{"formula": "MAX-phase V2GeC", "case": "r2SCAN structure", "xc": "r2SCAN + spin-orbit coupling + Boltzmann transport with a constant relaxation time", "remark": "the same calculation in r2SCAN missed its lab check on Hall coefficients for a constant mean free path; the mean Hall coefficient's sign depends on the scattering that is assumed", "ordinary Hall effect (OHE) coefficient in a weak a-axis magnetic field at 295 K (negative for electrons) [×10⁻¹⁰ m³/C]": -0.616, "ordinary Hall coefficient R0 in the low-field limit (T = 295 K, H ∥ c, negative for electrons) [×10⁻¹⁰ m³/C]": -0.507, "orientationally averaged weak-field ordinary Hall coefficient at 295 K [×10⁻¹⁰ m³/C]": -0.579}
{"formula": "PtGe2", "sg": "Pnnm", "case": "r2SCAN structure, axes c < a < b", "xc": "HSE06 + Boltzmann transport with a constant mean free path", "remark": "the same calculation in r2SCAN missed its lab check", "ordinary Hall effect (OHE) coefficient in a weak a-axis magnetic field at 295 K (negative for electrons) [×10⁻¹⁰ m³/C]": 8.48, "low-field Hall coefficient R0 for H ∥ b at T = 295 K [×10⁻¹⁰ m³/C]": 2.71, "ordinary Hall coefficient R0 in the low-field limit (T = 295 K, H ∥ c, negative for electrons) [×10⁻¹⁰ m³/C]": 4.50, "orientationally averaged weak-field ordinary Hall coefficient at 295 K [×10⁻¹⁰ m³/C]": 5.23}
{"formula": "CsCl-type LuIr", "xc": "PBEsol + Boltzmann transport with electron-phonon scattering", "remark": "the same calculation in r2SCAN missed its lab check on Hall coefficients for a constant mean free path; may not be converged", "ordinary Hall coefficient R0 in the weak-field limit at 295 K (negative for electron-like carriers) [×10⁻¹⁰ m³/C]": 6.08, "phonon-limited Hall mobility μH at 295 K [cm²/(V s)]": 160}
{"formula": "TiSnSb", "sg": "#70", "case": "r2SCAN structure, axes a < b < c", "xc": "LAK + Boltzmann transport with a constant relaxation time", "remark": "the same calculation in r2SCAN missed its lab check on Hall coefficients for a constant mean free path; the mean Hall coefficient's sign depends on the scattering that is assumed", "ordinary Hall effect (OHE) coefficient in a weak a-axis magnetic field at 295 K (negative for electrons) [×10⁻¹⁰ m³/C]": -0.630, "low-field Hall coefficient R0 for H ∥ b at T = 295 K [×10⁻¹⁰ m³/C]": -8.00, "ordinary Hall coefficient R0 in the low-field limit (T = 295 K, H ∥ c, negative for electrons) [×10⁻¹⁰ m³/C]": -2.76, "orientationally averaged weak-field ordinary Hall coefficient at 295 K [×10⁻¹⁰ m³/C]": -3.80}
{"formula": "SrGaGe", "sg": "#194", "case": "r2SCAN structure", "xc": "PBEsol + Boltzmann transport with a constant mean free path", "remark": "the same calculation in r2SCAN missed its lab check; the mean Hall coefficient's sign depends on the scattering that is assumed", "ordinary Hall effect (OHE) coefficient in a weak a-axis magnetic field at 295 K (negative for electrons) [×10⁻¹⁰ m³/C]": -1.45, "ordinary Hall coefficient R0 in the low-field limit (T = 295 K, H ∥ c, negative for electrons) [×10⁻¹⁰ m³/C]": -2.23, "orientationally averaged weak-field ordinary Hall coefficient at 295 K [×10⁻¹⁰ m³/C]": -1.71}
{"formula": "Pt3Bi2S2", "sg": "#199", "case": "r2SCAN structure", "xc": "LAK + Boltzmann transport with a constant relaxation time", "remark": "the same calculation in r2SCAN missed its lab check on Hall coefficients for a constant mean free path", "ordinary Hall coefficient R0 in the weak-field limit at 295 K (negative for electron-like carriers) [×10⁻¹⁰ m³/C]": 10.6}
{"formula": "LaCoSi3", "sg": "#107", "case": "r2SCAN structure", "xc": "HSE06 + Boltzmann transport with a constant relaxation time", "remark": "the same calculation in r2SCAN missed its lab check on Hall coefficients for a constant mean free path", "ordinary Hall effect (OHE) coefficient in a weak a-axis magnetic field at 295 K (negative for electrons) [×10⁻¹⁰ m³/C]": 0.248, "ordinary Hall coefficient R0 in the low-field limit (T = 295 K, H ∥ c, negative for electrons) [×10⁻¹⁰ m³/C]": -0.415, "orientationally averaged weak-field ordinary Hall coefficient at 295 K [×10⁻¹⁰ m³/C]": 0.027}
{"formula": "Cu3Au-type ScPt3", "case": "r2SCAN structure", "xc": "PBEsol + Boltzmann transport with a constant mean free path", "remark": "the same calculation in r2SCAN missed its lab check", "ordinary Hall coefficient R0 in the weak-field limit at 295 K (negative for electron-like carriers) [×10⁻¹⁰ m³/C]": 2.72}
{"formula": "Mo5As4", "sg": "I4/m", "case": "r2SCAN structure", "xc": "r2SCAN + spin-orbit coupling + Boltzmann transport with a constant relaxation time", "remark": "the same calculation in r2SCAN missed its lab check on Hall coefficients for a constant mean free path; a component's sign depends on the scattering that is assumed; so anisotropic that a polycrystal's value can lie far from the mean", "ordinary Hall effect (OHE) coefficient in a weak a-axis magnetic field at 295 K (negative for electrons) [×10⁻¹⁰ m³/C]": -3.88, "ordinary Hall coefficient R0 in the low-field limit (T = 295 K, H ∥ c, negative for electrons) [×10⁻¹⁰ m³/C]": -0.916, "orientationally averaged weak-field ordinary Hall coefficient at 295 K [×10⁻¹⁰ m³/C]": -2.89}
{"formula": "BaCdGe", "sg": "#194", "case": "r2SCAN structure", "xc": "r2SCAN + Boltzmann transport with a constant mean free path", "remark": "this method missed its lab check; its Fermi surface is small, so slight doping could change this greatly; the mean Hall coefficient's sign depends on the scattering that is assumed; the bands' parts of the mean Hall coefficient nearly cancel, so unequal scattering could change even its sign; so anisotropic that a polycrystal's value can lie far from the mean", "ordinary Hall effect (OHE) coefficient in a weak a-axis magnetic field at 295 K (negative for electrons) [×10⁻¹⁰ m³/C]": -96.0, "ordinary Hall coefficient R0 in the low-field limit (T = 295 K, H ∥ c, negative for electrons) [×10⁻¹⁰ m³/C]": 57.0, "orientationally averaged weak-field ordinary Hall coefficient at 295 K [×10⁻¹⁰ m³/C]": -45.0}
{"formula": "YB6", "sg": "Pm-3m", "case": "r2SCAN structure", "xc": "LAK + Boltzmann transport with a constant relaxation time", "remark": "the same calculation in r2SCAN missed its lab check on Hall coefficients for a constant mean free path", "ordinary Hall coefficient R0 in the weak-field limit at 295 K (negative for electron-like carriers) [×10⁻¹⁰ m³/C]": -3.80}
{"formula": "Sc3SnB", "sg": "Pm-3m", "case": "r2SCAN structure", "xc": "PBEsol + Boltzmann transport with a constant mean free path", "remark": "the same calculation in r2SCAN missed its lab check; the mean Hall coefficient's sign depends on the scattering that is assumed", "ordinary Hall coefficient R0 in the weak-field limit at 295 K (negative for electron-like carriers) [×10⁻¹⁰ m³/C]": 5.73}
{"formula": "Li2AuTl", "sg": "F-43m", "case": "r2SCAN structure", "xc": "r2SCAN + spin-orbit coupling + Boltzmann transport with a constant relaxation time", "remark": "the same calculation in r2SCAN missed its lab check on Hall coefficients for a constant mean free path; the lattice has imaginary phonons at 295 K in one or more functionals", "ordinary Hall coefficient R0 in the weak-field limit at 295 K (negative for electron-like carriers) [×10⁻¹⁰ m³/C]": 1.18}
{"formula": "Ca4Pd4Si3", "sg": "C2/c", "case": "r2SCAN structure, axes b < c < a", "xc": "LAK + Boltzmann transport with a constant relaxation time", "remark": "the same calculation in r2SCAN missed its lab check on Hall coefficients for a constant mean free path", "orientationally averaged weak-field ordinary Hall coefficient at 295 K [×10⁻¹⁰ m³/C]": 3.45}
{"formula": "Y2Pd2In", "sg": "#127", "case": "r2SCAN structure", "xc": "r2SCAN + spin-orbit coupling + Boltzmann transport with a constant relaxation time", "remark": "the same calculation in r2SCAN missed its lab check on Hall coefficients for a constant mean free path; a component's sign depends on the scattering that is assumed", "ordinary Hall effect (OHE) coefficient in a weak a-axis magnetic field at 295 K (negative for electrons) [×10⁻¹⁰ m³/C]": -0.266, "ordinary Hall coefficient R0 in the low-field limit (T = 295 K, H ∥ c, negative for electrons) [×10⁻¹⁰ m³/C]": -5.31, "orientationally averaged weak-field ordinary Hall coefficient at 295 K [×10⁻¹⁰ m³/C]": -1.95}
{"formula": "Li2CuSn2", "sg": "#141", "case": "r2SCAN structure", "xc": "HSE06 + Boltzmann transport with a constant relaxation time", "remark": "the same calculation in r2SCAN missed its lab check on Hall coefficients for a constant mean free path", "ordinary Hall effect (OHE) coefficient in a weak a-axis magnetic field at 295 K (negative for electrons) [×10⁻¹⁰ m³/C]": 4.10, "ordinary Hall coefficient R0 in the low-field limit (T = 295 K, H ∥ c, negative for electrons) [×10⁻¹⁰ m³/C]": 2.38, "orientationally averaged weak-field ordinary Hall coefficient at 295 K [×10⁻¹⁰ m³/C]": 3.53}
{"formula": "NaAlGe", "sg": "#129", "case": "r2SCAN structure", "xc": "r2SCAN + Boltzmann transport with a constant mean free path", "remark": "this method missed its lab check; so anisotropic that a polycrystal's value can lie far from the mean", "ordinary Hall effect (OHE) coefficient in a weak a-axis magnetic field at 295 K (negative for electrons) [×10⁻¹⁰ m³/C]": 297, "ordinary Hall coefficient R0 in the low-field limit (T = 295 K, H ∥ c, negative for electrons) [×10⁻¹⁰ m³/C]": -7.92, "orientationally averaged weak-field ordinary Hall coefficient at 295 K [×10⁻¹⁰ m³/C]": 195}
{"formula": "Hf5CuPb3", "sg": "P63/mcm", "case": "r2SCAN structure", "xc": "LAK + Boltzmann transport with a constant relaxation time", "remark": "the same calculation in r2SCAN missed its lab check on Hall coefficients for a constant mean free path; a component's sign depends on the scattering that is assumed; may not be converged; so anisotropic that a polycrystal's value can lie far from the mean", "ordinary Hall effect (OHE) coefficient in a weak a-axis magnetic field at 295 K (negative for electrons) [×10⁻¹⁰ m³/C]": -1.71, "ordinary Hall coefficient R0 in the low-field limit (T = 295 K, H ∥ c, negative for electrons) [×10⁻¹⁰ m³/C]": -6.17, "orientationally averaged weak-field ordinary Hall coefficient at 295 K [×10⁻¹⁰ m³/C]": -3.20}
{"formula": "niobium tetratelluride", "sg": "#124", "case": "r2SCAN structure", "xc": "LAK + Boltzmann transport with a constant relaxation time", "remark": "the same calculation in r2SCAN missed its lab check on Hall coefficients for a constant mean free path; without dispersion, so weakly bound layers or chains may lie too far apart; so anisotropic that a polycrystal's value can lie far from the mean", "ordinary Hall effect (OHE) coefficient in a weak a-axis magnetic field at 295 K (negative for electrons) [×10⁻¹⁰ m³/C]": -6.82, "ordinary Hall coefficient R0 in the low-field limit (T = 295 K, H ∥ c, negative for electrons) [×10⁻¹⁰ m³/C]": -41.6, "orientationally averaged weak-field ordinary Hall coefficient at 295 K [×10⁻¹⁰ m³/C]": -18.4}
{"formula": "Re3Ge7", "sg": "#63", "case": "r2SCAN structure, axes a < b < c", "xc": "r2SCAN + Boltzmann transport with a constant relaxation time", "remark": "this method missed its lab check on Hall coefficients for a constant mean free path; so anisotropic that a polycrystal's value can lie far from the mean", "ordinary Hall effect (OHE) coefficient in a weak a-axis magnetic field at 295 K (negative for electrons) [×10⁻¹⁰ m³/C]": -40.4, "low-field Hall coefficient R0 for H ∥ b at T = 295 K [×10⁻¹⁰ m³/C]": -11.1, "ordinary Hall coefficient R0 in the low-field limit (T = 295 K, H ∥ c, negative for electrons) [×10⁻¹⁰ m³/C]": -6.70, "orientationally averaged weak-field ordinary Hall coefficient at 295 K [×10⁻¹⁰ m³/C]": -19.4}
{"formula": "yttrium tetraboride", "sg": "#127", "case": "r2SCAN structure", "xc": "r2SCAN + spin-orbit coupling + Boltzmann transport with a constant relaxation time", "remark": "the same calculation in r2SCAN missed its lab check on Hall coefficients for a constant mean free path; so anisotropic that a polycrystal's value can lie far from the mean", "ordinary Hall effect (OHE) coefficient in a weak a-axis magnetic field at 295 K (negative for electrons) [×10⁻¹⁰ m³/C]": -3.47, "ordinary Hall coefficient R0 in the low-field limit (T = 295 K, H ∥ c, negative for electrons) [×10⁻¹⁰ m³/C]": -21.3, "orientationally averaged weak-field ordinary Hall coefficient at 295 K [×10⁻¹⁰ m³/C]": -9.41}
{"formula": "hexagonal tricopper phosphide", "case": "r2SCAN structure", "xc": "HSE06 + Boltzmann transport with a constant relaxation time", "remark": "the same calculation in r2SCAN missed its lab check on Hall coefficients for a constant mean free path; a component's sign depends on the scattering that is assumed", "ordinary Hall effect (OHE) coefficient in a weak a-axis magnetic field at 295 K (negative for electrons) [×10⁻¹⁰ m³/C]": -18.4, "ordinary Hall coefficient R0 in the low-field limit (T = 295 K, H ∥ c, negative for electrons) [×10⁻¹⁰ m³/C]": 80.8, "orientationally averaged weak-field ordinary Hall coefficient at 295 K [×10⁻¹⁰ m³/C]": 14.7}
{"formula": "TiP-type zirconium monoarsenide", "case": "r2SCAN structure", "xc": "LAK + Boltzmann transport with a constant mean free path", "remark": "the same calculation in r2SCAN missed its lab check", "ordinary Hall effect (OHE) coefficient in a weak a-axis magnetic field at 295 K (negative for electrons) [×10⁻¹⁰ m³/C]": -11.6, "ordinary Hall coefficient R0 in the low-field limit (T = 295 K, H ∥ c, negative for electrons) [×10⁻¹⁰ m³/C]": -6.14, "orientationally averaged weak-field ordinary Hall coefficient at 295 K [×10⁻¹⁰ m³/C]": -9.79}
{"formula": "Re3N", "sg": "#187", "xc": "RPBE + Boltzmann transport with electron-phonon scattering", "remark": "the same calculation in r2SCAN missed its lab check on Hall coefficients for a constant mean free path", "ordinary Hall effect (OHE) coefficient in a weak a-axis magnetic field at 295 K (negative for electrons) [×10⁻¹⁰ m³/C]": 0.289, "ordinary Hall coefficient R0 in the low-field limit (T = 295 K, H ∥ c, negative for electrons) [×10⁻¹⁰ m³/C]": -1.57, "orientationally averaged weak-field ordinary Hall coefficient at 295 K [×10⁻¹⁰ m³/C]": -0.332, "phonon-limited μH at 295 K (from directional averages) [cm²/(V s)]": 2.2}
{"formula": "Zr2Sb", "sg": "#139", "case": "r2SCAN structure", "xc": "HSE06 + Boltzmann transport with a constant mean free path", "remark": "the same calculation in r2SCAN missed its lab check; so anisotropic that a polycrystal's value can lie far from the mean", "ordinary Hall effect (OHE) coefficient in a weak a-axis magnetic field at 295 K (negative for electrons) [×10⁻¹⁰ m³/C]": 4.76, "ordinary Hall coefficient R0 in the low-field limit (T = 295 K, H ∥ c, negative for electrons) [×10⁻¹⁰ m³/C]": 1.23, "orientationally averaged weak-field ordinary Hall coefficient at 295 K [×10⁻¹⁰ m³/C]": 3.58}
{"formula": "Zr2Ir", "sg": "#140", "case": "r2SCAN structure", "xc": "HSE06 + Boltzmann transport with a constant mean free path", "remark": "the same calculation in r2SCAN missed its lab check; the lattice has imaginary phonons at 295 K in one or more functionals; the mean Hall coefficient's sign depends on the scattering that is assumed", "ordinary Hall effect (OHE) coefficient in a weak a-axis magnetic field at 295 K (negative for electrons) [×10⁻¹⁰ m³/C]": 0.401, "ordinary Hall coefficient R0 in the low-field limit (T = 295 K, H ∥ c, negative for electrons) [×10⁻¹⁰ m³/C]": -2.15, "orientationally averaged weak-field ordinary Hall coefficient at 295 K [×10⁻¹⁰ m³/C]": -0.448}
{"formula": "Ca2Pt2In", "sg": "#15", "case": "r2SCAN structure, axes b < c < a", "xc": "r2SCAN + Boltzmann transport with a constant mean free path", "remark": "this method missed its lab check; the mean Hall coefficient's sign depends on the scattering that is assumed; the bands' parts of the mean Hall coefficient nearly cancel, so unequal scattering could change even its sign", "orientationally averaged weak-field ordinary Hall coefficient at 295 K [×10⁻¹⁰ m³/C]": 2.98}
{"formula": "ScOsGe", "sg": "#189", "case": "r2SCAN structure", "xc": "r2SCAN + spin-orbit coupling + Boltzmann transport with a constant relaxation time", "remark": "the same calculation in r2SCAN missed its lab check on Hall coefficients for a constant mean free path; a component's sign depends on the scattering that is assumed; may not be converged; so anisotropic that a polycrystal's value can lie far from the mean; numerically unsure, as it hardly conducts in one direction", "ordinary Hall effect (OHE) coefficient in a weak a-axis magnetic field at 295 K (negative for electrons) [×10⁻¹⁰ m³/C]": 9.26, "ordinary Hall coefficient R0 in the low-field limit (T = 295 K, H ∥ c, negative for electrons) [×10⁻¹⁰ m³/C]": 60.5, "orientationally averaged weak-field ordinary Hall coefficient at 295 K [×10⁻¹⁰ m³/C]": 26.3}
{"formula": "MgAu2Ga", "sg": "#194", "case": "r2SCAN structure", "xc": "HSE06 + Boltzmann transport with a constant mean free path", "remark": "the same calculation in r2SCAN missed its lab check; so anisotropic that a polycrystal's value can lie far from the mean", "ordinary Hall effect (OHE) coefficient in a weak a-axis magnetic field at 295 K (negative for electrons) [×10⁻¹⁰ m³/C]": 3.87, "ordinary Hall coefficient R0 in the low-field limit (T = 295 K, H ∥ c, negative for electrons) [×10⁻¹⁰ m³/C]": 0.769, "orientationally averaged weak-field ordinary Hall coefficient at 295 K [×10⁻¹⁰ m³/C]": 2.84}
{"formula": "RbBi2", "sg": "Fd-3m", "case": "r2SCAN structure", "xc": "HSE06 + Boltzmann transport with a constant relaxation time", "remark": "the same calculation in r2SCAN missed its lab check on Hall coefficients for a constant mean free path; without dispersion, so weakly bound layers or chains may lie too far apart", "ordinary Hall coefficient R0 in the weak-field limit at 295 K (negative for electron-like carriers) [×10⁻¹⁰ m³/C]": -0.713}
{"formula": "gamma-titanium monohydride", "sg": "#131", "case": "r2SCAN structure", "xc": "r2SCAN + Boltzmann transport with a constant mean free path", "remark": "this method missed its lab check; the lattice has imaginary phonons at 295 K in one or more functionals; a component's sign depends on the scattering that is assumed; the bands' parts of the mean Hall coefficient nearly cancel, so unequal scattering could change even its sign; so anisotropic that a polycrystal's value can lie far from the mean", "ordinary Hall effect (OHE) coefficient in a weak a-axis magnetic field at 295 K (negative for electrons) [×10⁻¹⁰ m³/C]": 0.064, "ordinary Hall coefficient R0 in the low-field limit (T = 295 K, H ∥ c, negative for electrons) [×10⁻¹⁰ m³/C]": 0.377, "orientationally averaged weak-field ordinary Hall coefficient at 295 K [×10⁻¹⁰ m³/C]": 0.168}
{"formula": "parkerite-type Rh3Bi2S2", "case": "r2SCAN structure, axes c < b < a", "xc": "PBEsol + Boltzmann transport with a constant mean free path", "remark": "the same calculation in r2SCAN missed its lab check; a component's sign depends on the scattering that is assumed; so anisotropic that a polycrystal's value can lie far from the mean", "orientationally averaged weak-field ordinary Hall coefficient at 295 K [×10⁻¹⁰ m³/C]": -3.45}